Calculated properties

tantalum cobalt boride Ta3CoB5 (P-62c), (11-22) surface plane, ISPIN = 1 | r2SCAN | surface energy per unit area 2.8 J/m²
CsK2YNb2O8 (P-3m1), (0001) surface | r2SCAN (remark: may be polar) | surface energy per unit area 0.8 J/m²
magnesium zirconium nitride MgZr3N (Pm-3m), (221) surface plane | r2SCAN+rVV10 | surface energy per unit area 2.2 J/m²
erbium cobalt boride ErCo2B2 (I4/mmm), (001) surface plane, ISPIN = 1 | r2SCAN | surface energy per unit area 2.1 J/m²